DFT results

| Crystal | Space group | Case | Functional | Ionization energy [eV] |
|---|---|---|---|---|
| Sr2F3Cl(11-20) slab | R3m, No. 160 | 8.3 Å film | PBEsol+D3(BJ) | 6.14 |
| Na2PdC2(11-20) slab | P-3m1, No. 164 | 6.7 Å film | DFT-PBEsol | 3.97 |
| PbSnI6 | R3, No. 146 | nanosheet, 1 layer | HSE06@PBE | 6.67 |
| Al2NP(11-20) slab | P3m1, No. 156 | 5.2 Å film | HSEsol | 5.93 |